Computed values

Formula & Space group & Functional & vib. free energy (50 K) [meV atom⁻¹] & vib. free energy (100 K) [meV atom⁻¹] & vib. free energy (200 K) [meV atom⁻¹] & vib. free energy (298 K) [meV atom⁻¹] & vib. free energy (600 K) [meV atom⁻¹] & vib. free energy (1000 K) [meV atom⁻¹] \\
\hline
Rb2NaMnF6 & I4/mmm & r2SCAN+U & 41 & 37 & 21 & -5 & -126 & -346 \\
bismuth scandium sulfide BiScS$_{3}$ & R3c & r2SCAN & 33 & 29 & 10 & -20 & -153 & -388 \\
Dy2O3 & P-3m1 & r2SCAN & 56 & 54 & 42 & 21 & -79 & -268 \\
lanthanum selenide LaSe$_{2}$ & P2$_{1}$/c & r2SCAN+rVV10 & 22 & 17 & -7 & -43 & -197 & -460 \\
Cu3Au-type Mn$_{3}$Rh & - & r2SCAN & 33 & 30 & 14 & -12 & -137 & -362 \\
Ca2ZnBiSb & Cmc21 & r2SCAN+rVV10 & 22 & 16 & -10 & -48 & -207 & -478 \\
AgZnAsO$_{4}$ & I$\bar{4}$ & r2SCAN & 62 & 59 & 43 & 20 & -87 & -285 \\
BaZnS2 & Pnma & r2SCAN+rVV10 & 30 & 25 & 4 & -28 & -168 & -414 \\
GaAl3P4 & P-43m & r2SCAN & 55 & 53 & 43 & 25 & -70 & -252 \\
Au2TeS & Cm & r2SCAN+rVV10 & 25 & 17 & -10 & -49 & -210 & -484 \\
magnesium scandium tungsten oxide Mg$_{2}$ScWO$_{6}$ & P1 & r2SCAN+U & 70 & 70 & 63 & 49 & -28 & -185 \\
Mg6MnSe8 & Fm-3m & r2SCAN & 31 & 28 & 9 & -20 & -151 & -386 \\
NiPS$_{3}$ & R$\bar{3}$ & r2SCAN+rVV10 & 50 & 48 & 36 & 15 & -89 & -284 \\
Sr2FeF7 & P21/c & r2SCAN+U & 47 & 44 & 32 & 10 & -96 & -295 \\
CuPdP$_{2}$O$_{7}$ & C2/c & r2SCAN & 91 & 89 & 81 & 67 & -8 & -158 \\
ordered AgAlTe$_{0.5}$Se$_{1.5}$ & C2 & r2SCAN+rVV10 & 29 & 23 & -2 & -37 & -188 & -447 \\
FeAl intermetallic & P4/mmm & r2SCAN & 45 & 44 & 32 & 11 & -94 & -292 \\
C$_{12}$H$_{22}$N$_{2}$O$_{2}$S$_{2}$ & P$\bar{1}$ & r2SCAN+rVV10 & 231 & 230 & 225 & 217 & 175 & 86 \\
Sr$_{2}$TmSbO$_{6}$ & P2$_{1}$/c & r2SCAN & 58 & 56 & 44 & 24 & -74 & -261 \\
potassium palladium hydride K$_{2}$PdH$_{4}$ & I4/mmm & r2SCAN & 115 & 112 & 99 & 79 & -9 & -174 \\
MgTiIrAl intermetallic & F$\bar{4}$3m & r2SCAN & 44 & 42 & 29 & 7 & -102 & -304 \\
Mn(AsF$_{6}$)$_{2}$ & I$\bar{4}$2d & r2SCAN+U & 62 & 59 & 46 & 26 & -74 & -262 \\
rubidium lanthanum tungsten oxide RbLaW$_{2}$O$_{8}$ & C2/m & r2SCAN & 65 & 63 & 51 & 31 & -65 & -248 \\
potassium europium palladium oxide KEuPdO$_{3}$ & C2/m & r2SCAN & 48 & 45 & 31 & 8 & -102 & -306 \\
InCr(BF$_{4}$)F$_{2}$ & P1 & r2SCAN+U & 62 & 58 & 40 & 14 & -101 & -308 \\
cubic Cr$_{3}$B$_{7}$O$_{13}$I boracite & - & r2SCAN+U & 113 & 112 & 107 & 98 & 42 & -80 \\
defect chalcopyrite MnGa$_{2}$Se$_{4}$ & - & r2SCAN & 28 & 24 & 2 & -30 & -173 & -421 \\
Ag$_{5}$(PO$_{4}$)Te & P4/nmm & r2SCAN & 50 & 44 & 22 & -9 & -143 & -376 \\
strontium telluride SrTe$_{2}$ & I4/mcm & r2SCAN+rVV10 & 16 & 8 & -23 & -66 & -242 & -536 \\
YbClF & P4/nmm & r2SCAN & 33 & 29 & 10 & -19 & -151 & -385 \\
BS$_{2}$ & P2$_{1}$/c & r2SCAN+rVV10 & 75 & 72 & 60 & 41 & -52 & -229 \\
RhSbO4 & I41md & r2SCAN & 76 & 75 & 68 & 55 & -21 & -176 \\